Calculated properties

Ag4Pt2GaGe (space group P-6m2) by SevenNet-l3i5 (machine-learned potential) => formation energy -0.21 eV/atom
NbAl5 (space group P6_322) by PET-MAD-S 1.6 (machine-learned potential) => elastic constant C44 65.57 GPa, Poisson's ratio (Hill average) 0.299, longitudinal speed of sound in a polycrystal 6.649 km/s, transverse speed of sound in a polycrystal 3.559 km/s, elastic Debye temperature 470.0 K
Ca6HfSe5S3 (space group Fmm2) by DFT (PBEsol) => mean electron effective mass 0.51 m_e
Cu2GeS3 (space group Imm2) by r2SCAN meta-GGA => lowest optical phonon at the zone centre (negative if imaginary) 68.53 cm⁻¹